Crystal	Space group	Functional	Result
PdSi3P4	I-42m, No. 121	r²SCAN	calculated minimum direct energy gap 0.82 eV
HfTi2AuN (hafnium titanium gold nitride)	P4/mmm, No. 123	r²SCAN	largest spin magnetic moment in an atom-centered sphere 0.38 μB; energy change from the most favourable altermagnetic order to the most favourable competing order -36 meV per magnetic atom
GeHF5	Cc, No. 9	r2SCAN+rVV10	closest H–F contact distance 0.97 angstrom; closest Ge–F contact distance 1.69 angstrom
Ac3Re2O10 (actinium rhenium oxide)	C2/m, No. 12	r²SCAN	electron effective mass m* 3.10 m_e
NaRuO3 (sodium ruthenium oxide)	R-3, No. 148	r²SCAN	EFG Vzz (Na) 0.075 ×10²¹ V/m²; EFG asymmetry parameter η at the Na site 0.00; magnitude of the Na quadrupole coupling constant 0.188 MHz; max. NQR freq. (Na) 0.094 MHz; EFG Vzz (Ru) 5.33 ×10²¹ V/m²; EFG asymmetry parameter η at the Ru site 0.00
CaCoPt2Si2 (calcium cobalt platinum silicide)	Cmmm, No. 65	r²SCAN	heat of formation -0.83 eV atom⁻¹
Rb2MgV3F12 (rubidium magnesium vanadium fluoride)	C2/m, No. 12	r2SCAN+U	closest V–F contact distance 1.91 angstrom; closest Mg–F contact distance 1.97 angstrom; closest Rb–F contact distance 3.04 angstrom
SrPt4B4 (strontium platinum boride)	I4/m, No. 87	r²SCAN	Fermi-level DOS projected onto Sr 4d orbitals (per eV per Sr atom) 0.18; Fermi-level DOS projected onto Pt 5d orbitals (per eV per Pt atom) 0.17; Fermi-level DOS projected onto B 2p orbitals (per eV per B atom) 0.17